{"formula": "first intermediate on the reaction profile for In-P bond breaking in water with H₃PO₄ as the etchant (InP represented by the InCl₂(H₂O)-PH₂ cluster)", "case": "3 further explicit waters, etchant at 1 mol/L, a path on which the metal first binds the new group; at this point: with the bond whole and a new group other than water on the metal", "xc": "B3LYP-D4/C-PCM", "In–P(leaving group) distance [Å]": 2.501}
{"formula": "TS3 for In–P cleavage by HF in the InP cluster model InCl₂(H₂O)-PH₂ in aqueous solution", "case": "3 further explicit waters, etchant at 1 mol/L, a path on which the metal first binds the new group; at this point: In-P breaks", "xc": "B3LYP-D4/C-PCM", "In–P(leaving group) distance [Å]": 3.875, "imaginary frequency magnitude [1/cm]": 57}
{"formula": "TS2 for cleavage of the In–P bond of the InP model cluster In(OH)₂(H₂O)-PH₂ by HBr in water", "case": "3 further explicit waters, etchant at 1 mol/L, its parts already together, a path on which the metal first binds the new group; at this point: In-O forms, In-P breaks and H transfer", "xc": "B3LYP-D4/C-PCM", "In–P(leaving group) distance [Å]": 3.496, "imaginary frequency magnitude [1/cm]": 119, "forming In–O bond distance [Å]": 2.229, "∠(forming bond, bond to LG) [degrees]": 62}